crystal, space group, case, method, result, lab value
Hf2YKN4, R-3m, -, r²SCAN, volumetric mass density 7.98 g/cc; signed distance to the hull of all other phases (positive above) 4 meV per atom; atomisation energy per atom 6.30 eV per atom, -
PbMoO4, P21/c, temperature: 300, "Boltzmann equation in PET-MAD, on a structure that the potential relaxed and DFT didn't", "MLIP-BTE fraction of phonon thermal conductivity arising from intermode tunneling at 300 K 30.50 %; fractional four-phonon scattering rate Γ4/Γ_tot of heat-carrying phonons at 300 K from the Boltzmann transport equation (BTE) using an ML interatomic potential 12.3 %; Λ at κ_cum/κL = 0.5 (MLP-based phonon BTE, 300 K) 5.6 nm; aa component of the lattice thermal conductivity tensor at 300 K (phonon Boltzmann equation, ML interatomic potential) 0.61 W m⁻¹ K⁻¹; lattice thermal conductivity κb at 300 K from BTE calculations with an ML potential 1.26 W m⁻¹ K⁻¹; κph ∥ c (300 K, BTE, ML potential) 1.07 W m⁻¹ K⁻¹", "PbMoO4 (I41/a): thermal conductivity = 1.5 W/(m K) (same along a and c), thermal conductivity = 1.5 W/(m K) (along c)"
TlRbS2, I4/mcm, -, HSE06, computed direct band gap 2.36 eV; computed E_gap with SO coupling 2.34 eV, -
Au4ZrHf(110) slab, P4/mmm, -, r²SCAN, electron work function 4.44 eV, -
Nb2HfC2, Immm, -, r²SCAN, average volume per atom 13.9 A^3/atom, -
Ga4Mg7Ba2Rb2F24(0001) slab, P-3m1, -, r²SCAN, ionization potential 4.11 eV, -
Mg3La(100) slab, Fm-3m, -, r²SCAN, surface energy σ 0.92 J/m^2, -
P2Te2S(0001) slab, R-3m, -, r2SCAN+rVV10, surface energy σ 0.19 J/m^2, -
LaBaTlSi3O9(010) slab, P-1, -, r²SCAN, surface energy σ 0.28 J/m^2, -
Zr2Sc2YN5, R-3m, spin-orbit: if heavy, anisotropic Eliashberg theory in r2SCAN, "Tc (anisotropic Eliashberg, r2SCAN, any SOC correction included) 1.1 K", -
ScSbSe, P4/nmm, -, "Eliashberg theory (on r2SCAN's linear response, with PBEsol's spin-orbit correction)", "γ (r2SCAN, with SOC correction if any) 3.91 mJ/(mol K²); Tc (anisotropic Eliashberg, r2SCAN, any SOC correction included) 0.4 K; electron-phonon mass enhancement parameter λ 0.32; isotropic Eliashberg Tc (r2SCAN, SOC-corrected where applicable) 0.0 K; electron–phonon coupling constant times mean square phonon energy (r2SCAN, including any spin–orbit correction) 120 meV²; logarithmically averaged phonon energy ħω_log 16.6 meV", -
Bi3Al2GaInAs, Pmm2, -, "r2SCAN, with independent particles", imaginary refractive index k of the film at 365 nm 2.52; Re(ñ) of the film at 365 nm 3.92, -
IrRe3W, Amm2, spin polarisation off, r²SCAN, average volume per atom 14.8 A^3/atom, -
SnBa2SbO6, P4/mmm, -, "r2SCAN+rVV10, from the optical spectrum", free-carrier plasma frequency ωp 2.99 eV, -
Ga12HgRb4Sb6P4, I-43m, "temperature: 900, bands: hse06, carriers: electrons, doping: 19", strained cells' stresses (r2SCAN), longitudinal elastic modulus (AMSET input) 103 GPa, -
Be4Cu, I4/m, -, r²SCAN, magnetic moment per atom 0.00 Bohr magnetons per atom, -
Nb2MgN3, P6322, -, r²SCAN, bulk modulus K 277 GPa, -
AlSc2C MAX phase, -, -, r²SCAN, computed band-gap energy 0.00 eV, -
CsRbInSb2, Cmcm, -, r2SCAN+rVV10, bulk modulus K 15 GPa, -
Pd2AgAu2, Cmmm, -, r²SCAN, E_f -0.12 eV per atom, -
CuTl2BrCl2, Cmmm, -, r²SCAN, E_f -0.85 eV per atom, -
Zn9Pd8(110) slab, Immm, -, r²SCAN, electron work function 4.71 eV, -
γ-bismuth triborate, -, -, an optimally tuned hybrid (PBE-based), tuned short-range Hartree–Fock exchange fraction 32.9 %; Wannier spread Ω of the orbital used for tuning 0.85 Å², -
TaCuO3, R-3c, temperature: 300, r2SCAN+U, c-axis lattice thermal conductivity at 300 K from the Boltzmann transport equation with r2SCAN+U 6.69 W m⁻¹ K⁻¹, -
Ga4In2Au3Ag3O12, P-62m, "temperature: 300, grain: 50", "Boltzmann equation in PET-MAD, on a structure that the potential relaxed and DFT didn't", "MLIP-BTE fraction of phonon thermal conductivity arising from intermode tunneling at 300 K 3.73 %; fractional four-phonon scattering rate Γ4/Γ_tot of heat-carrying phonons at 300 K from the Boltzmann transport equation (BTE) using an ML interatomic potential 13.3 %; Λ at κ_cum/κL = 0.5 (MLP-based phonon BTE, 300 K) 66.5 nm; aa component of the lattice thermal conductivity tensor at 300 K (phonon Boltzmann equation, ML interatomic potential) 10.77 W m⁻¹ K⁻¹; lattice thermal conductivity κb at 300 K from BTE calculations with an ML potential 10.77 W m⁻¹ K⁻¹; κph ∥ c (300 K, BTE, ML potential) 10.94 W m⁻¹ K⁻¹", -
YRhB2O6, R32, -, r²SCAN, magnetic moment per atom 0.00 Bohr magnetons per atom, -
NbMg2LaN4, Pnma, -, r²SCAN, magnetic moment per atom 0.00 Bohr magnetons per atom, -
GaRa3N3, Pnma, temperature: 300, r²SCAN, "largest principal value of the r2SCAN BTE lattice thermal conductivity tensor at 300 K 1.16 W m⁻¹ K⁻¹; isotopically pure average lattice thermal conductivity at 300 K (r2SCAN, BTE) 0.86 W m⁻¹ K⁻¹; r2SCAN BTE 4ph share of heat-carrying phonon scattering at T = 300 K 11.2 %; phonon mean free path at 50% cumulative lattice thermal conductivity at 300 K (BTE, r2SCAN) 8.1 nm; r2SCAN phonon thermal conductivity in the a direction at 300 K from Boltzmann transport theory 0.82 W m⁻¹ K⁻¹; phonon thermal conductivity along b at 300 K from r²SCAN Boltzmann transport calculations 1.16 W m⁻¹ K⁻¹", -
ZnYLiAs2, P3m1, -, DD-RSH-CAM with spin-orbit coupling, computed Eg^dir − Eg (DD-RSH-CAM) 0.81 eV, -
NiPbNa2O4, C2/c, -, r2SCAN+U, E_f -1.44 eV per atom, -
HfLuN2, R-3m, spin-orbit: if heavy, "Ziman's formula (on r2SCAN's electron-phonon coupling, with PBEsol's spin-orbit correction)", "temperature coefficient of the phonon-limited resistivity at 300 K (r2SCAN, with any spin-orbit correction) 0.453 % per K", -
Zn2AgTlAs2Se6, I222, -, r²SCAN, E_f -0.43 eV per atom, -